compound & space group & functional & result \\
\hline
tetragonal Sc$_{2}$GaSi$_{2}$ & P4/mbm & r²SCAN & electrons per atom (filled shells, Sc 3d) 2.0; band centre from the Fermi level (filled shells, Sc 3d) -2.35 eV; electrons per atom (filled shells, Ga 4s) 1.1; band centre from the Fermi level (filled shells, Ga 4s) -7.32 eV; electrons per atom (filled shells, Ga 4p) 2.3; band centre from the Fermi level (filled shells, Ga 4p) -4.07 eV \\
monoclinic CaHCl$_{3}$ & P2$_{1}$/c & r²SCAN+rVV10 shifted to the HSE06 gap & refractive index at 589 nm (at 10° from a) 1.69; refractive index at 589 nm (along b) 1.73; refractive index at 589 nm (at 18° from c) 1.88 \\
LaBi2TaO7 & Imma & r²SCAN & shear modulus 68.7 GPa; Young's modulus 178 GPa; Poisson ratio 0.30; density 8.57 g/cm³; hydrostatic bulk modulus 138 GPa; universal anisotropy index 0.53 \\
YBi2RuO8 & Cmmm & r²SCAN & field gradient Vzz (Y) 12.9 ×10²¹ V/m²; field gradient's asymmetry (Y) 0.21; field gradient Vzz (Bi) 12.0 ×10²¹ V/m²; field gradient's asymmetry (Bi) 0.62; quadrupole coupling size (Bi) 123 MHz; highest NQR line (Bi) 19.8 MHz \\